formula; space group; case; theory; remark; result
C10F8; P21/c; at 1.5 GPa; optB86b-vdW; -; computed band gap E_g 2.96 eV
tetragonal RhK2CsO2; #139; +3% equibiaxial strain in (001); vdW-DF-cx; -; largest on-site spin moment 1.271 μB
cubic GaNb4Te8; #216; -; MACE-MPA-0 (machine-learned potential); -; "G_H 26.21 GPa; Young's modulus E in the Hill approximation 67.82 GPa; stiffness matrix element C11 85.61 GPa; stiffness matrix element C12 39.45 GPa; stiffness matrix element C44 28.53 GPa; isotropic Poisson ratio (VRH) 0.294"
trigonal AlSiO3; #162; +0.5% equibiaxial strain in (0001); HSE06; -; "computed minimum direct band gap 7.100 eV; hole conductivity effective mass (directional harmonic mean) 0.792 mₑ; E_strain 0.645 meV/atom; average of the two in-plane principal stresses (tension taken as positive) 2.183 GPa"
monoclinic Fe2Mn2Ge2N; #12; -; r²SCAN; -; magnetic moment per atom 1.17 μ_B/atom
Cu4Zn3; Immm; -; r2SCAN+rVV10; -; atomic volume 12.1 Å3/atom
Li4Zn3; R-3m; started as C2/m; WC; -; bulk modulus B_0 51 GPa
Ga4SeS3; Cm; -; PET-MAD-S 1.6+D3(BJ) (machine-learned potential); without LO-TO splitting; maximum zone-center phonon frequency (no LO-TO splitting) 366 1/cm
tetragonal Al2ZnTa; #139; -; HSE06; -; Debye temperature derived from elastic moduli 459.4 K
tetragonal Au2Ni5FeN2; #139; -; v2-sregTM; -; "N(E) within ~0.2 eV of E_F 0.768 states/eV per atom; near-E_F spin polarization -40.90 %; largest on-site spin moment 2.819 μB"
monoclinic Ni4PtPd2Fe; #6; -; r²SCAN; -; atomic volume 12.6 Å3/atom
orthorhombic Cr5Nb; #65; -; r²SCAN; -; atomic volume 12.4 Å3/atom